First-principles data

W2Mo2CrC5 (space group Amm2) (-1.5% biaxial strain in the (001) plane) was studied in DFT (PBEsol), where its density of states within about 0.2 eV of the Fermi level equals 0.205 states/eV per atom, its energy relative to the unstrained cell equals 12.00 meV/atom and its mean in-plane stress, positive in tension equals -13.35 GPa. Within DFT (r2SCAN), FeTi2Si2 (space group P4/mbm) is found to have a density of states within about 0.2 eV of the Fermi level of 0.444 states/eV per atom, a spin polarisation near the Fermi level of -19.71 % and a largest spin moment on one atom of 2.270 μB. Within SCAN+rVV10, Ag2NiCuAl6 (space group No. 38) (remark: doubtful) is found to have a density of states within about 0.2 eV of the Fermi level of 0.246 states/eV per atom. Within SOGGA, RhCo7 (space group Fm-3m) (+4.5% biaxial strain in the (001) plane) is found to have a density of states within about 0.2 eV of the Fermi level of 1.241 states/eV per atom, a spin polarisation near the Fermi level of -66.30 % and a largest spin moment on one atom of 1.805 μB. Zr2CoAs2 (space group No. 194) was studied in DFT (r2SCAN), where its density of states within about 0.2 eV of the Fermi level equals 0.275 states/eV per atom and its largest spin moment on one atom equals 0.899 μB. PtAg3 (space group No. 221) was studied in WC, where its density of states within about 0.2 eV of the Fermi level equals 0.293 states/eV per atom and its mean Fermi velocity equals 8.296 10⁵ m/s. Within DFT (PBEsol), NbMoAuAl5 (space group No. 25) is found to have a density of states within about 0.2 eV of the Fermi level of 0.340 states/eV per atom, a shear modulus (Hill average) of 91.69 GPa, a Young's modulus (Hill average) of 228.2 GPa, a Poisson's ratio (Hill average) of 0.244, a longitudinal speed of sound in a polycrystal of 6.223 km/s and a transverse speed of sound in a polycrystal of 3.620 km/s. Within r2SCAN+SOC, ZrNi2Si2 (space group No. 139) (biaxial ε∥ = -1%, (100) plane) is found to have a density of states within about 0.2 eV of the Fermi level of 0.529 states/eV per atom. Ga3Al2N4Sb (space group Cm) (+2% biaxial strain in the (001) plane) was studied in DFT (r2SCAN), where its density of states within about 0.2 eV of the Fermi level equals 0.184 states/eV per atom. NaNi2In2 (space group No. 12) was studied in TASK, where its density of states within about 0.2 eV of the Fermi level equals 0.507 states/eV per atom. Within LAK, Sn4GeSi3 (space group No. 156) is found to have a density of states within about 0.2 eV of the Fermi level of 0.194 states/eV per atom. Within revTPSS, TaRu7 (space group No. 225) is found to have a density of states within about 0.2 eV of the Fermi level of 0.938 states/eV per atom. Within r2SCAN-L, V3IrN (space group No. 221) (cell parameters taken from Fe3IrN) is found to have a density of states within about 0.2 eV of the Fermi level of 0.704 states/eV per atom. Within HSE06+D3(BJ), InNbS3 (space group No. 11) (biaxial ε∥ = -0.5%, (100) plane) is found to have a density of states within about 0.2 eV of the Fermi level of 0.144 states/eV per atom. Within hybrid DFT (HSE06), Ti2Rh2GaAl (space group No. 187) is found to have a density of states within about 0.2 eV of the Fermi level of 0.474 states/eV per atom. Within optB86b-vdW, B20 CrGe (tetrahedral magnetic structure) is found to have a density of states within about 0.2 eV of the Fermi level of 1.244 states/eV per atom, a largest spin moment on one atom of 0.573 μB and an energy relative to the parallel start of 16.39 meV per Cr atom.